| Compound | Case | Theory | Remark | Result |
|---|---|---|---|---|
| a free-standing (100) film of 6 cation layers cut from polar orthorhombic (Pca21) Hf0.5Zr0.5O2 | polar axis c, Hf and Zr in alternate planes, 1×2 cell, bare | r2SCAN+rVV10 | not checked against measurements; the k-mesh can miss a band edge | IP of the P+ surface 7.39 eV; ionization energy (IE) at the face with negative polarization charge 7.58 eV; EA (positive polar face) 3.50 eV; EA (negative polar face) 3.70 eV; calculated electronic band gap (counting any surface states) 3.89 eV |
| polar o-HfO2 (101) (bulk Pmn2_1, free-standing slab, 2 cation layers) | planes indexed in a 3.4 Å × 5.1 Å × 3.8 Å cell, no surface passivation, +/− faces refer to the polarization as cleaved | r2SCAN+rVV10 | not checked against measurements; the film left that phase as it relaxed, and what it became depends on the search; the k-mesh can miss a band edge | IP of the P+ surface 7.59 eV; ionization energy (IE) at the face with negative polarization charge 7.59 eV; EA (positive polar face) 2.81 eV; EA (negative polar face) 2.81 eV; calculated electronic band gap (counting any surface states) 4.78 eV |
| a free-standing (100) film of 7 cation layers cut from tetragonal (P42/nmc) ZrO2 | indexed on a 3.6 × 3.6 × 5.2 Å cell, bare | one-shot HSE06 on r2SCAN+rVV10 orbitals and geometries | not checked against measurements; the k-mesh can miss a band edge | ionization energy averaged over both surfaces 6.44 eV; electron affinity referenced to the mean vacuum level of the two surfaces 1.44 eV; calculated electronic band gap (counting any surface states) 4.99 eV |